Within DFT (PBEsol), orthorhombic nickel monosilicide (NiSi) [Pmmn] (biaxially strained by +2.4% in the (010) plane) is found to have a density of states within about 0.2 eV of the Fermi energy of 0.291 states/eV per atom, an average vF of 5.828 10⁵ m/s, an E_strained − E_unstrained of 8.178 meV/atom and an average in-plane stress (tensile positive) of 4.643 GPa.
Lu3VO7 [C2221] was studied in PBE+U, where its cell volume per atom equals 12.2 Å³ per atom.